Calculated properties

According to r²SCAN+rVV10, a freestanding nanosheet of polar Pmn2_1-phase HfO2 with (011) faces and 5 cation layers (a × b × c = 3.4 × 5.1 × 3.8 Å for indexing, each face covered with 1 HF per 43 Å² surface cell, faces identified by the polarization of the as-cut slab) (remark: not checked against measurements; the film left that phase as it relaxed, and what it became depends on the search) has an average M–(μ_2-OH) bond length at the P+ surface of 2.16 angstrom and a ⟨q_Bader⟩ for OH coordinated by 2 cations on the positive polar face of -0.66 e.